Simulation summary

K2LaO6At (Fm-3m) was studied in DFT (PBEsol) (remark: doubtful), where its ε∞ (isotropic average) equals 4.505 and its zero-frequency electronic refractive index (directional average) equals 2.123.
Within DFT (PBEsol), vanadium on the titanium site in orthorhombic TiSi3C4 (Amm2, No. 38) (1 in 6) is found to have a substitutional energy of 0.91 eV.